r²SCAN shifted to the HSE06 gap run on AgInSiS4 in I-4 finished: refractive index in the long-wavelength limit = 2.31, optical dielectric constant = 5.33, n at 589 nm = 2.44, long-wavelength birefringence = 0.050, birefringence at a wavelength of 589 nm = 0.050, V-number = 13
r²SCAN shifted to the HSE06 gap run on LiScAs2O7 in C2 finished: refractive index in the long-wavelength limit = 1.75, optical dielectric constant = 3.07, n at 589 nm = 1.78, long-wavelength birefringence = 0.038, birefringence at a wavelength of 589 nm = 0.039, V-number = 49